Calculated properties

| Crystal | Space group | Case | Method | Remark | Result |
|---|---|---|---|---|---|
| reaction SnHBr(g) + e⁻ → SnBr⁺(g) + H(g) + 2e⁻ | - | - | ωB97M-V//ωB97X-D3(BJ) | not checked against measurements | thermochemical threshold energy at 0 K 9.59 eV |
| α-cristobalite SiO2(101) with 4.9 NH2 per nm² | - | band of the Si-N stretch of NH2 bonded to Si (mixed with the motion of the slab's own bonds; 7 modes per cell), 1.6 nm² cell | PBEsol | not checked against measurements; one of several forms of this termination | infrared intensity (per cell, field normal to the surface) 0.1 km/mol |
| borophosphosilicate glass with three B and two P to 14 Si (modelled as Si28B6P4O75) | - | one Ne atom, at one cell's bottleneck, in a ring of 5 Si, 1 B, 1 P and 7 O atoms, centred 2.04 Å from the nearest atom of the undisturbed glass, closest contact Ne to O 2.45 Å | transition-state theory on r²SCAN+rVV10 | not checked against measurements; the glass is a bond-switching model; the top is approximate, as no saddle converged; uncertain by an order of magnitude or more; a real film may be far more permeable | log10 of the permeability in mol/(m s Pa) (that cell's, dilute gas, 25 °C) -17.4; log10 of the permeability in mol/(m s Pa) (that cell's, dilute gas, 200 °C) -15.9; log10 of the permeability in mol/(m s Pa) (that cell's, dilute gas, 400 °C) -15.2; log10 of the permeability in mol/(m s Pa) (that cell's, dilute gas, 900 °C) -14.3 |
| SiH2F(ads) → SiH2(ads) + F(ads) on Si-terminated IrSi(011) (axes b < a < c) | - | - | harmonic transition-state theory on r²SCAN+rVV10//rev-vdW-DF2 | the same calculation in rev-vdW-DF2 missed its lab check on barriers; the saddle has no imaginary mode on a rigid slab | log10 of the forward rate constant in s⁻¹ (200 °C) 8.8; log10 of the forward rate constant in s⁻¹ (300 °C) 9.4; log10 of the forward rate constant in s⁻¹ (400 °C) 9.9; log10 of the backward rate constant in s⁻¹ (300 °C, per site at unit coverages) 6.2 |
| Pd(001)/P4mm-KNbO3(001)/Pd(001) junction in short circuit | - | 16 cation planes thick, ending in NbO2 below and KO above, fcc Pd strained to fit the film, abrupt single-domain model, polarized toward the top interface | TASK on r²SCAN+rVV10 geometries | the same calculation in HSE06 missed its lab check; carriers spilled into the film in r2SCAN+rVV10, so barriers and fields reflect a pinned band edge, not the interface | electron barrier (interface that the polarization points away from) 0.12 eV; electron barrier (interface that the polarization points toward) 0.70 eV; hole barrier (interface that the polarization points away from) 2.32 eV; hole barrier (interface that the polarization points toward) 1.75 eV |
| amorphous In-Ga-O with In:Ga = 3:1 | - | O atom (bonded to 3 In at 2.10 to 2.22 Å), defect-free quenched configuration #2 | HSE06 on r²SCAN geometries | such values missed their lab check; a learned potential made the glass | quadrupole coupling C_Q of ¹⁷O 4.84 MHz |
| cubic Dy2O3 | - | As-on-Dy substitution (As_Dy), at the 8a Wyckoff position with 6 O nearest neighbours, average distance 2.28 Å | G0W0@r²SCAN + r²SCAN relaxation energies | the host's gap may be too narrow; not converged with the cell's size; not checked against measurements; 4f levels left out | transition level above valence band (+2/0) 2.59 eV |
| copper oxide (Cu2O) | Pn-3m | Al-on-Cu substitution (Al_Cu) | r²SCAN with HSE06 band edges | a further charge may be stable | highest stable charge 2 e; lowest stable charge 0.00 e |
| Ni interstitial in a-Si3N4 | - | average of the lowest-energy sites of the cells | PBEsol on r²SCAN geometries | not checked against measurements; a learned potential made the glass; the guest binds to a flaw of the glass in some cells | transition level above valence band (+2/+1) 0.09 eV |
| diamond cubic Si | Fd-3m | vacancy of Si next to interstitial H, charge 0, spin 1/2, about Cs symmetry, nucleus: Si with 3 Si at 2.34 Å, with the most spin | r²SCAN on HSE06 geometries | - | net spin on the atom (in its Voronoi cell) 0.510 electrons |
| hydroxylated m-ZrO2(-111) with 4.5 × 10¹⁴ bridging OH/cm² | - | reaction [C6H6N]* + Ru(EtCp)2 → EtCp* + [C6H6N]Ru(EtCp)* (Ru(EtCp)2 = bis(ethylcyclopentadienyl)ruthenium) at a full inhibitor layer of aniline (bound by aniline + OH* → C6H6N* + H2O; 2.3 per nm²), 1.33 nm² supercell | HSE06-D3(BJ)//r²SCAN+rVV10 | not checked against measurements; from a constrained structure, not a true saddle | transition-state energy (relative to the separated reactants) 0.95 eV; activation barrier (from the adsorbed state) 2.07 eV |
| CH3CH2CH2CH3 adsorbed on the (110) facet of tetragonal-phase MoSi2 terminated by molybdenum and silicon | - | - | detailed balance with unit sticking on r²SCAN+rVV10//rev-vdW-DF2 | the same calculation in rev-vdW-DF2 missed its lab check on binding energies | log10 of the desorption rate constant in s⁻¹ (200 °C) 9.9; log10 of the desorption rate constant in s⁻¹ (300 °C) 11.0; log10 of the desorption rate constant in s⁻¹ (400 °C) 11.7 |